First-principles data

## magnesium–cobalt neutral-atom pair in isolation, lowest-energy state found, separate α and β spatial orbitals
scalar-relativistic ωB97M-V results
remark: unlike r2SCAN's
number of unpaired electrons (n<sub>α</sub> − n<sub>β</sub>) at r = 1.6 Å: 3

## ruthenium–mercury neutral-atom pair in isolation, lowest-energy state found, separate α and β spatial orbitals
scalar-relativistic MP2 results
remark: unlike r2SCAN's
number of unpaired electrons (n<sub>α</sub> − n<sub>β</sub>) at r = 1.3 Å: 0.00
number of unpaired electrons (n<sub>α</sub> − n<sub>β</sub>) at r = 1.4 Å: 0.00
number of unpaired electrons (n<sub>α</sub> − n<sub>β</sub>) at r = 1.5 Å: 0.00
number of unpaired electrons (n<sub>α</sub> − n<sub>β</sub>) at r = 1.6 Å: 0.00
number of unpaired electrons (n<sub>α</sub> − n<sub>β</sub>) at r = 2.2 Å: 2

## tellurium–cesium neutral-atom pair in isolation, lowest-energy state found, separate α and β spatial orbitals
scalar-relativistic r²SCAN results
number of unpaired electrons (n<sub>α</sub> − n<sub>β</sub>) at r = 0.35 Å: 1
number of unpaired electrons (n<sub>α</sub> − n<sub>β</sub>) at r = 0.4 Å: 1
number of unpaired electrons (n<sub>α</sub> − n<sub>β</sub>) at r = 0.45 Å: 1
number of unpaired electrons (n<sub>α</sub> − n<sub>β</sub>) at r = 0.5 Å: 1
number of unpaired electrons (n<sub>α</sub> − n<sub>β</sub>) at r = 0.7 Å: 1
number of unpaired electrons (n<sub>α</sub> − n<sub>β</sub>) at r = 0.8 Å: 5

## zirconium–palladium neutral-atom pair in isolation, lowest-energy state found, separate α and β spatial orbitals
scalar-relativistic PBE0 results
remark: unlike r2SCAN's
number of unpaired electrons (n<sub>α</sub> − n<sub>β</sub>) at r = 0.45 Å: 2
number of unpaired electrons (n<sub>α</sub> − n<sub>β</sub>) at r = 0.5 Å: 2

## tellurium–lead neutral-atom pair in isolation, lowest-energy state found, separate α and β spatial orbitals
scalar-relativistic r²SCAN results
number of unpaired electrons (n<sub>α</sub> − n<sub>β</sub>) at r = 1.6 Å: 0.00
number of unpaired electrons (n<sub>α</sub> − n<sub>β</sub>) at r = 1.8 Å: 0.00
number of unpaired electrons (n<sub>α</sub> − n<sub>β</sub>) at r = 2 Å: 0.00
number of unpaired electrons (n<sub>α</sub> − n<sub>β</sub>) at r = 2.2 Å: 0.00
number of unpaired electrons (n<sub>α</sub> − n<sub>β</sub>) at r = 2.4 Å: 0.00

## sulfur–cesium neutral-atom pair in isolation, lowest-energy state found, separate α and β spatial orbitals
scalar-relativistic r²SCAN results
number of unpaired electrons (n<sub>α</sub> − n<sub>β</sub>) at r = 1.4 Å: 1
number of unpaired electrons (n<sub>α</sub> − n<sub>β</sub>) at r = 1.5 Å: 1
number of unpaired electrons (n<sub>α</sub> − n<sub>β</sub>) at r = 1.6 Å: 1
number of unpaired electrons (n<sub>α</sub> − n<sub>β</sub>) at r = 1.8 Å: 1
number of unpaired electrons (n<sub>α</sub> − n<sub>β</sub>) at r = 2 Å: 1
number of unpaired electrons (n<sub>α</sub> − n<sub>β</sub>) at r = 2.2 Å: 1

## chlorine–cadmium neutral-atom pair in isolation, lowest-energy state found, separate α and β spatial orbitals
scalar-relativistic r²SCAN results
number of unpaired electrons (n<sub>α</sub> − n<sub>β</sub>) at r = 2.2 Å: 1

## nitrogen–tin neutral-atom pair in isolation, lowest-energy state found, separate α and β spatial orbitals
scalar-relativistic r²SCAN results
number of unpaired electrons (n<sub>α</sub> − n<sub>β</sub>) at r = 1.6 Å: 1
number of unpaired electrons (n<sub>α</sub> − n<sub>β</sub>) at r = 1.8 Å: 1

## magnesium–tellurium neutral-atom pair in isolation, lowest-energy state found, separate α and β spatial orbitals
scalar-relativistic r²SCAN results
remark: spin-contaminated, so the true ground state's may differ
number of unpaired electrons (n<sub>α</sub> − n<sub>β</sub>) at r = 0.6 Å: 0.00

## molybdenum–ruthenium neutral-atom pair in isolation, lowest-energy state found, separate α and β spatial orbitals
scalar-relativistic r²SCAN results
number of unpaired electrons (n<sub>α</sub> − n<sub>β</sub>) at r = 0.3 Å: 2
number of unpaired electrons (n<sub>α</sub> − n<sub>β</sub>) at r = 0.35 Å: 2
number of unpaired electrons (n<sub>α</sub> − n<sub>β</sub>) at r = 0.6 Å: 4
number of unpaired electrons (n<sub>α</sub> − n<sub>β</sub>) at r = 0.7 Å: 4
number of unpaired electrons (n<sub>α</sub> − n<sub>β</sub>) at r = 0.8 Å: 2
number of unpaired electrons (n<sub>α</sub> − n<sub>β</sub>) at r = 0.9 Å: 2

## fluorine–potassium neutral-atom pair in isolation, lowest-energy state found, separate α and β spatial orbitals
scalar-relativistic LDA results
remark: unlike r2SCAN's
number of unpaired electrons (n<sub>α</sub> − n<sub>β</sub>) at r = 0.125 Å: 2
number of unpaired electrons (n<sub>α</sub> − n<sub>β</sub>) at r = 0.15 Å: 2
number of unpaired electrons (n<sub>α</sub> − n<sub>β</sub>) at r = 0.2 Å: 2
number of unpaired electrons (n<sub>α</sub> − n<sub>β</sub>) at r = 0.25 Å: 2
number of unpaired electrons (n<sub>α</sub> − n<sub>β</sub>) at r = 0.3 Å: 2
number of unpaired electrons (n<sub>α</sub> − n<sub>β</sub>) at r = 0.35 Å: 2

## xenon–tantalum neutral-atom pair in isolation, lowest-energy state found, separate α and β spatial orbitals
scalar-relativistic CCSD(T) results
remark: unlike r2SCAN's
number of unpaired electrons (n<sub>α</sub> − n<sub>β</sub>) at r = 1.8 Å: 3
number of unpaired electrons (n<sub>α</sub> − n<sub>β</sub>) at r = 2 Å: 3
number of unpaired electrons (n<sub>α</sub> − n<sub>β</sub>) at r = 2.2 Å: 3
number of unpaired electrons (n<sub>α</sub> − n<sub>β</sub>) at r = 2.4 Å: 3
number of unpaired electrons (n<sub>α</sub> − n<sub>β</sub>) at r = 2.6 Å: 3
number of unpaired electrons (n<sub>α</sub> − n<sub>β</sub>) at r = 2.8 Å: 3

## sodium–chlorine neutral-atom pair in isolation, lowest-energy state found, separate α and β spatial orbitals
scalar-relativistic PBE0 results
remark: unlike r2SCAN's
number of unpaired electrons (n<sub>α</sub> − n<sub>β</sub>) at r = 0.125 Å: 2
number of unpaired electrons (n<sub>α</sub> − n<sub>β</sub>) at r = 0.15 Å: 2
number of unpaired electrons (n<sub>α</sub> − n<sub>β</sub>) at r = 0.2 Å: 2
number of unpaired electrons (n<sub>α</sub> − n<sub>β</sub>) at r = 0.25 Å: 2
number of unpaired electrons (n<sub>α</sub> − n<sub>β</sub>) at r = 0.3 Å: 2

## oxygen–tantalum neutral-atom pair in isolation, lowest-energy state found, separate α and β spatial orbitals
scalar-relativistic Hartree-Fock results
remark: unlike r2SCAN's
number of unpaired electrons (n<sub>α</sub> − n<sub>β</sub>) at r = 0.7 Å: 3
number of unpaired electrons (n<sub>α</sub> − n<sub>β</sub>) at r = 0.8 Å: 3
number of unpaired electrons (n<sub>α</sub> − n<sub>β</sub>) at r = 1.1 Å: 3
number of unpaired electrons (n<sub>α</sub> − n<sub>β</sub>) at r = 1.2 Å: 3

## krypton–tellurium neutral-atom pair in isolation, lowest-energy state found, separate α and β spatial orbitals
scalar-relativistic Hartree-Fock results
remark: unlike r2SCAN's
number of unpaired electrons (n<sub>α</sub> − n<sub>β</sub>) at r = 2.6 Å: 2

## beryllium–scandium neutral-atom pair in isolation, lowest-energy state found, separate α and β spatial orbitals
scalar-relativistic MP2 results
remark: unlike r2SCAN's
number of unpaired electrons (n<sub>α</sub> − n<sub>β</sub>) at r = 1.6 Å: 1

## gallium–cesium neutral-atom pair in isolation, lowest-energy state found, separate α and β spatial orbitals
scalar-relativistic Hartree-Fock results
remark: unlike r2SCAN's
number of unpaired electrons (n<sub>α</sub> − n<sub>β</sub>) at r = 0.35 Å: 2
number of unpaired electrons (n<sub>α</sub> − n<sub>β</sub>) at r = 0.4 Å: 2

## cesium–iridium neutral-atom pair in isolation, lowest-energy state found, separate α and β spatial orbitals
scalar-relativistic r²SCAN results
number of unpaired electrons (n<sub>α</sub> − n<sub>β</sub>) at r = 0.4 Å: 2
number of unpaired electrons (n<sub>α</sub> − n<sub>β</sub>) at r = 0.45 Å: 2
number of unpaired electrons (n<sub>α</sub> − n<sub>β</sub>) at r = 0.5 Å: 2
number of unpaired electrons (n<sub>α</sub> − n<sub>β</sub>) at r = 0.6 Å: 2
number of unpaired electrons (n<sub>α</sub> − n<sub>β</sub>) at r = 0.7 Å: 2
number of unpaired electrons (n<sub>α</sub> − n<sub>β</sub>) at r = 0.8 Å: 2

## selenium–osmium neutral-atom pair in isolation, lowest-energy state found, separate α and β spatial orbitals
scalar-relativistic r²SCAN results
number of unpaired electrons (n<sub>α</sub> − n<sub>β</sub>) at r = 1.4 Å: 0.00
number of unpaired electrons (n<sub>α</sub> − n<sub>β</sub>) at r = 1.5 Å: 0.00
number of unpaired electrons (n<sub>α</sub> − n<sub>β</sub>) at r = 1.6 Å: 0.00
number of unpaired electrons (n<sub>α</sub> − n<sub>β</sub>) at r = 1.8 Å: 2
number of unpaired electrons (n<sub>α</sub> − n<sub>β</sub>) at r = 2 Å: 4

## scandium–barium neutral-atom pair in isolation, lowest-energy state found, separate α and β spatial orbitals
scalar-relativistic r²SCAN results
number of unpaired electrons (n<sub>α</sub> − n<sub>β</sub>) at r = 2.2 Å: 3
number of unpaired electrons (n<sub>α</sub> − n<sub>β</sub>) at r = 2.4 Å: 3
number of unpaired electrons (n<sub>α</sub> − n<sub>β</sub>) at r = 2.6 Å: 3

## aluminum–rhodium neutral-atom pair in isolation, lowest-energy state found, separate α and β spatial orbitals
scalar-relativistic LDA results
remark: unlike r2SCAN's
number of unpaired electrons (n<sub>α</sub> − n<sub>β</sub>) at r = 0.4 Å: 0.00
number of unpaired electrons (n<sub>α</sub> − n<sub>β</sub>) at r = 0.45 Å: 0.00
number of unpaired electrons (n<sub>α</sub> − n<sub>β</sub>) at r = 1 Å: 0.00

## sodium–potassium neutral-atom pair in isolation, lowest-energy state found, separate α and β spatial orbitals
scalar-relativistic r²SCAN results
number of unpaired electrons (n<sub>α</sub> − n<sub>β</sub>) at r = 2.8 Å: 0.00

## silicon–xenon neutral-atom pair in isolation, lowest-energy state found, separate α and β spatial orbitals
scalar-relativistic ωB97M-V results
remark: unlike r2SCAN's
number of unpaired electrons (n<sub>α</sub> − n<sub>β</sub>) at r = 0.25 Å: 0.00

## an isolated pair of neutral Cs and Lu atoms, lowest electronic state found, spin-unrestricted
scalar-relativistic Hartree-Fock results
remark: unlike r2SCAN's
number of unpaired electrons (n<sub>α</sub> − n<sub>β</sub>) at r = 0.45 Å: 2
number of unpaired electrons (n<sub>α</sub> − n<sub>β</sub>) at r = 0.5 Å: 2
number of unpaired electrons (n<sub>α</sub> − n<sub>β</sub>) at r = 1.2 Å: 4
number of unpaired electrons (n<sub>α</sub> − n<sub>β</sub>) at r = 1.3 Å: 4
number of unpaired electrons (n<sub>α</sub> − n<sub>β</sub>) at r = 1.4 Å: 4
number of unpaired electrons (n<sub>α</sub> − n<sub>β</sub>) at r = 1.5 Å: 4